Computed values

| Formula | Space group | Case | Functional | Result |
|---|---|---|---|---|
| Ni3ZnN | Pm-3m | (310) surface, no spin | DFT-r2SCAN | vacuum work function 4.78 eV |
| Mn2InN | Cmcm | - | DFT-r2SCAN | shear elastic modulus 32 GPa; modulus of elasticity in tension 82 GPa |